crystal  space group  method  result  lab value
PtTe2  P-3m1  r2SCAN+rVV10  density 9.97 g cm⁻³; energy above the lowest-energy combination of other phases -80 meV atom⁻¹; cohesive energy 4.14 eV per atom; DOS(EF) 0.40 per eV per atom  density = 10.16 g/cm³ (moncheite)
hexagonal CsCdPO4  P6_3  r²SCAN  density 4.43 g cm⁻³; energy above the lowest-energy combination of other phases 21 meV atom⁻¹; cohesive energy 4.54 eV per atom  -
monoclinic silver cadmium indium sulfide AgCdInS3  Cc  r²SCAN  density 4.78 g cm⁻³; energy above the lowest-energy combination of other phases 12 meV atom⁻¹; cohesive energy 3.18 eV per atom  -
monoclinic NeArAs4O6  Cm  vdW-DF3-opt2  density 3.29 g cm⁻³  -
trigonal Sn2SF2  P-3m1  r²SCAN  density 5.14 g cm⁻³; cohesive energy 3.72 eV per atom  -
cubic silver zinc iodide Ag2ZnI4  Fd-3m  r²SCAN  density 5.75 g cm⁻³; energy above the lowest-energy combination of other phases 52 meV atom⁻¹; cohesive energy 2.18 eV per atom  -
orthorhombic sodium strontium gadolinium oxide NaSr2GdO4  Cmmm  r²SCAN  density 5.44 g cm⁻³; energy above the lowest-energy combination of other phases 18 meV atom⁻¹; cohesive energy 5.45 eV per atom  -
scheelite-type AgTcO4  I41/a  r²SCAN  density 5.52 g cm⁻³; energy above the lowest-energy combination of other phases -154 meV atom⁻¹; cohesive energy 4.64 eV per atom  -